Simulation summary

CsRbPdSe2 in Imm2, (010) surface, 19.0 Å film by HSE12 => computed smallest direct gap 1.934 eV
orthorhombic BaMg2Ga6 in Immm, orthorhombic, In_Ga defect (3-fold site), 1 out of 24 by PBEsol => substitution energy E_sub 0.54 eV
monoclinic CrRu5 in Cm, monoclinic by HSE06 (remark: doubtful: it includes the strain energy of another functional's geometry) => formation energy 0.22 eV atom⁻¹
LiMnF4 in P21/c, (010) surface, 11.6 Å film by PBEsol => magnetization M 0.67 μ_B/atom